platinum ditelluride (PtTe2) [#164] by PBE+D3(BJ) => (ρλ)_c 17.03 10⁻¹⁶ Ω m²
TaMoS3Te [P3m1] by PBE+D3(BJ) => (ρλ)_c 7655 10⁻¹⁶ Ω m²
PtNi2RuAl2 [#99] by PBE => (ρλ)_c 14.26 10⁻¹⁶ Ω m²
CaCo2Ge2 [#139] by PBEsol => (ρλ)_c 13.22 10⁻¹⁶ Ω m²
zirconium monofluoride (ZrF) [#166] by PBE+D3(BJ) => (ρλ)_c 144.9 10⁻¹⁶ Ω m²
NiAs-type titanium arsenide by PBE => (ρλ)_c 9.283 10⁻¹⁶ Ω m²
NiCuSn3 [P3m1] by PBE => (ρλ)_c 9.222 10⁻¹⁶ Ω m²
AlCu [#156] by PBE => (ρλ)_c 15.03 10⁻¹⁶ Ω m²
CaAl2Ge2 [#164] by PBEsol => (ρλ)_c 93.73 10⁻¹⁶ Ω m²
NaMg2As2 [#166] by rev-vdW-DF2 => (ρλ)_c 12.57 10⁻¹⁶ Ω m²
CaAu2Si2 [#139], same cell size and shape as LaAu2Si2 by PBE => (ρλ)_c 12.64 10⁻¹⁶ Ω m²
beryllium (Be) [#194] by PBEsol => (ρλ)_c 24.15 10⁻¹⁶ Ω m²
TaWS3Se [#156] by PBE+D3(BJ) => (ρλ)_c 137.5 10⁻¹⁶ Ω m²
PtNiAl3 [P3m1] by PBEsol => (ρλ)_c 23.79 10⁻¹⁶ Ω m²
Ru2Ge3 [#164] by PBE => (ρλ)_c 31.87 10⁻¹⁶ Ω m²
SrCu2As2 [#139], same cell size and shape as SrPd2As2 by PBEsol => (ρλ)_c 29.34 10⁻¹⁶ Ω m²
YCo2Si2 [I4/mmm] by PBEsol => (ρλ)_c 10.77 10⁻¹⁶ Ω m²
3R-NbS2 [R3m] by PBE+D3(BJ) (remark: doubtful) => (ρλ)_c 74.34 10⁻¹⁶ Ω m²
MoPdGe [#129] by PBE => (ρλ)_c 18.71 10⁻¹⁶ Ω m²
D022 niobium trialuminide, pressure: 6 GPa by PBE (remark: doubtful) => (ρλ)_c 69.43 10⁻¹⁶ Ω m²
AuAg2Bi [#187] by PBEsol => (ρλ)_c 12.49 10⁻¹⁶ Ω m²
copper dialuminide (CuAl2) [#164] by PBEsol => (ρλ)_c 13.83 10⁻¹⁶ Ω m²
Zr2HfC3 [P-3m1] by PBE => (ρλ)_c 29.83 10⁻¹⁶ Ω m²
ZrRuPtSi2 [#119], same cell size and shape as ZrRuNiSi2 by PBE => (ρλ)_c 8.003 10⁻¹⁶ Ω m²
TaSi2C3 [P3m1] by PBE => (ρλ)_c 14.78 10⁻¹⁶ Ω m²
hcp cadmium metal [#194] by PBEsol => (ρλ)_c 10.63 10⁻¹⁶ Ω m²
NiAgAl2 [#160] by PBE => (ρλ)_c 11.17 10⁻¹⁶ Ω m²
HfTiC2 [R-3m] by PBE => (ρλ)_c 23.44 10⁻¹⁶ Ω m²
Ir2Cu [I4/mcm], on the lattice of Al2Cu by PBEsol => (ρλ)_c 6.984 10⁻¹⁶ Ω m²
TiCu [P3m1] by PBE => (ρλ)_c 11.57 10⁻¹⁶ Ω m²
Ru2Ni [P63/mmc] by PBEsol => (ρλ)_c 5.421 10⁻¹⁶ Ω m², G_Hill 137.1 GPa, VRH-averaged elastic modulus E 356.8 GPa, elastic constant C11 509.3 GPa, elastic constant C12 214.6 GPa, elastic constant C13 178.4 GPa
germanium diselenide (GeSe2) [#164] by PBE+D3(BJ) => (ρλ)_c 46.70 10⁻¹⁶ Ω m²